Computed values

r²SCAN+rVV10 run on Fe3Co (Cmmm), neutral Fe vacancy (site 1 of 3), 32-atom cell finished: density of states within about 0.4 eV of the Fermi level = 0.481 states/eV per atom, spin polarisation near the Fermi level = -46.63 %, net spin moment of the cell = 76.35 μB, largest spin moment on one atom = 2.912 μB
rev-vdW-DF2 run on ZrIrIn5 (P4/mmm, #123), neutral vacant Ir site, calculated in a cell of 28 atoms finished: density of states within about 0.4 eV of the Fermi level = 0.468 states/eV per atom
PET-OMat-S (machine-learned potential) run on ScNbCo2Sb2 (Pmn21, #31) finished: bulk modulus = 134 GPa
DFT-r2SCAN run on Hf2Mo4CN5 (C2, #5), neutral Mo antisite on the Hf site, calculated in a cell of 36 atoms finished: mean outward shift of the defect site's first shell of neighbours = -0.002 Å, largest shift of a host atom = 0.151 Å
mTASK run on Al2Si2P3Br3 (P31m, #157), freestanding sheet, N = 4 layers (remark: doubtful) finished: ionization energy = 6.5 eV
vdW-DF3-opt2 run on TiNbZn4 (F-43m, #216), neutral B interstitial, calculated in a cell of 24 atoms finished: density of states within about 0.4 eV of the Fermi level = 0.753 states/eV per atom
DFT-r2SCAN run on A15 Nb3Pt (Pm-3n), Ta substituting for Pt, 1 in 8 finished: lattice constant a = 5.185 Å, mean distance from the doped site to its 12 nearest neighbours = 2.902 Å, change in volume per atom = 0.828 %
DFT-PBEsol run on Cs2BiF6 (P-3m1) (remark: without LO-TO splitting) finished: highest zone-center phonon frequency = 457 cm-1
DFT-r2SCAN run on V2GaC (R3m), (11-20) surface, 5.8 Å film finished: net magnetic moment = 0.2 μB/atom
r²SCAN+rVV10 run on Ge2As2Te5 (P-3m1), Pd substituting for Ge, 25% Pd finished: lattice constant a = 4.105 Å, lattice constant c = 16.30 Å, mean distance from the doped site to its 6 nearest neighbours = 2.783 Å, change in volume per atom = -3.682 %
DFT-PBEsol run on Cu3Au-type Pt3Sn, Ge replacing Sn, 1 of 8 replaced finished: density of states within about 0.4 eV of the Fermi level = 0.352 states/eV per atom
DFT-HSE06 run on Cu2C3S3 (P-1) finished: density of states within about 0.4 eV of the Fermi level = 0.129 states/eV per atom
PBEsol+SOC run on Pt6Ni2Al, (001)-cut slab, ~8 Å thick, indexed on the ordered crystal's axes finished: density of states within about 0.2 eV of the Fermi level = 1.306 states/eV per atom, largest spin moment on one atom = 0.001 μB
HISS+SOC run on Na2TlPO4 (I-42m, #121), (100) facet, 5.6 Å slab finished: computed smallest direct gap = 4.882 eV
DFT-HSE06 run on Sc5GeSe5 (P-1, #2), neutral vacant Se site (site 1 of 3), calculated in a cell of 33 atoms finished: density of states within about 0.4 eV of the Fermi level = 0.319 states/eV per atom
r²SCAN+rVV10 run on HfCo2NiSi5 (P3m1), neutral Si vacancy (site 4 of 5), 36-atom cell finished: density of states within about 0.4 eV of the Fermi level = 0.327 states/eV per atom
DFT-r2SCAN run on α-TeVO4 (P21/c), (001) surface, 12.1 Å film finished: surface energy = 0.5 J/m2
MS-PBEl run on Y2TiPd9 (P4/mmm), neutral Pd-on-Y antisite, 24-atom cell, from the pure elements (remark: doubtful: it includes the strain energy of another functional's geometry) finished: formation energy = 3.7 eV
HISS run on CaY3Ag4 (P4/mmm, #123), neutral Y interstitial, calculated in a cell of 32 atoms finished: density of states within about 0.4 eV of the Fermi level = 0.543 states/eV per atom
r²SCAN+rVV10 run on Pb5SnS5Te (P3m1, #156) finished: lattice constant a = 4.129 Å, lattice constant c = 22.89 Å
DFT-r2SCAN run on Heusler PrAu2In, (110) facet, 5.0 Å slab finished: work function = 3.2 eV
DFT-PBEsol run on AgGaSeSO8 (Cm, #8) finished: formation energy = -1.1 eV/atom
DFT-PBEsol run on CaPb2O2Cl2, freestanding sheet finished: electron affinity = 3.0 eV
DFT-PBEsol run on ordered Cd0.2Hg0.8S0.4Se0.6 (Imm2, #44), (100) facet, 4.3 Å slab finished: surface energy = 0.2 J/m2
DFT-HSE06 run on Mg2NiAg (P4/mmm) (remark: doubtful: it includes the strain energy of another functional's geometry) finished: formation energy = -0.2 eV/atom
DFT-r2SCAN run on MgPb2SnTe4 (P2/m, #10), neutral Mg antisite on the Pb site (site 2 of 2), 32-atom cell, μ_i = μ_i(pure element) finished: formation energy = -0.7 eV
r²SCAN+D3(BJ)-ATM+SOC run on MgLaPdSi2 (I-4m2, #119), (100) facet, 12.5 Å slab (remark: doubtful: it includes the strain energy of another functional's geometry) finished: surface energy = 1.6 J/m2
BLYP run on Y3Sb2Te (P-3m1), (10-10) surface, 11.2 Å film finished: work function = 3.1 eV
DFT-HSE06 run on Au2SiTe4 (I-42m, #121), (101) facet, 5.2 Å slab finished: work function = 5.5 eV
MACE-MPA-0 (machine-learned potential) run on Ag4Zn2Ga5 (C2/m), (110) surface, 8.7 Å film finished: surface energy = 0.6 J/m2
DFT-PBEsol run on Co3N (P6322), Fe substituting for Co, 1 in 18 finished: density of states within about 0.4 eV of the Fermi level = 1.223 states/eV per atom, spin polarisation near the Fermi level = -42.12 %, net spin moment of the cell = 15.8 μB, largest spin moment on one atom = 1.893 μB
DFT-HSE06 run on Nb4SbSe8 (F-43m), (001) surface, 15.8 Å film finished: work function = 4.9 eV